Computed values

Co2AsI, two-dimensional (2D) nanosheet
functional: rSCAN
DOS within ~0.2 eV of E_F: 0.923 states/eV per atom

Mo2As3 [C2/m]
functional: GGA-PBEsol
DOS within ~0.2 eV of E_F: 0.399 states/eV per atom

Fe2Pt3Ni3 [Pmmm]
functional: WC
DOS within ~0.2 eV of E_F: 0.798 states/eV per atom
spin polarization near the Fermi level: -51.48 %
maximum site-projected spin moment: 3.138 μB

Ag4CuAl5 [P-6m2], -1.5% strain applied along the [0001] axis
functional: GGA-PBEsol
DOS within ~0.2 eV of E_F: 0.266 states/eV per atom
uniaxial stress (+ tensile, − compressive): -2.592 GPa

ScSr2VO6 [P4/mmm]
functional: LDA+U
DOS within ~0.2 eV of E_F: 0.095 states/eV per atom

La2NiZnSb4 [P-4m2]
functional: revTPSS
DOS within ~0.2 eV of E_F: 0.309 states/eV per atom

PbInNH2 [P-6m2]
functional: WC
remark: doubtful
DOS within ~0.2 eV of E_F: 0.124 states/eV per atom

rhenium ditelluride [P-3m1]
functional: rev-vdW-DF2
DOS within ~0.2 eV of E_F: 0.668 states/eV per atom
average band velocity magnitude at E_F: 3.303 10⁵ m/s
spin polarization near the Fermi level: 60.19 %
maximum site-projected spin moment: 1.008 μB
energy difference ΔE with respect to the trigonal prismatic 2H phase: 105.0 meV atom⁻¹

Y2VN2O2 [P-6m2], under an applied pressure of 2.5 GPa
functional: GGA-PBE
DOS within ~0.2 eV of E_F: 0.446 states/eV per atom
spin polarization near the Fermi level: 83.25 %
maximum site-projected spin moment: 0.585 μB

Ag3Zn3Ga2 [Amm2]
functional: GGA-PBEsol
remark: doubtful
DOS within ~0.2 eV of E_F: 0.260 states/eV per atom

AuAgCd2 [Fm-3m]
functional: r2SCAN+D3(BJ)
DOS within ~0.2 eV of E_F: 0.236 states/eV per atom
average band velocity magnitude at E_F: 15.20 10⁵ m/s
isotropic shear modulus μ (Hill approximation): 20.01 GPa
modulus of elasticity (Hill average): 56.55 GPa
elastic modulus C11: 111.1 GPa
elastic modulus C12: 106.6 GPa

TaGa3 [I4/mmm], -1% biaxial strain in the (001) plane
functional: GGA-PBEsol
DOS within ~0.2 eV of E_F: 0.187 states/eV per atom
E_strained − E_unstrained: 3.417 meV atom⁻¹
average in-plane stress (tensile positive): -3.570 GPa

In2Al2PAs3 [R3m], -1.6% biaxial strain in the (11-20) plane
functional: r2SCAN meta-GGA
DOS within ~0.2 eV of E_F: 0.406 states/eV per atom
E_strained − E_unstrained: 3.714 meV atom⁻¹
average in-plane stress (tensile positive): -2.039 GPa

MoReS2Se2, two-dimensional (2D) nanosheet
functional: GGA-PBE
DOS within ~0.2 eV of E_F: 0.524 states/eV per atom

titanium monosilicide [Cmmm], under uniaxial strain of +1.6% in the [001] direction, other dimensions fixed
functional: GGA-PBE
DOS within ~0.2 eV of E_F: 0.597 states/eV per atom
E_strained − E_unstrained: 2.942 meV atom⁻¹
uniaxial stress (+ tensile, − compressive): 3.775 GPa

L10 MnGa [P4/mmm], (001) plane strained biaxially by +1.5%, remaining dimensions unchanged
functional: DFT-LDA
DOS within ~0.2 eV of E_F: 0.502 states/eV per atom
average band velocity magnitude at E_F: 4.873 10⁵ m/s
spin polarization near the Fermi level: -30.41 %
maximum site-projected spin moment: 2.725 μB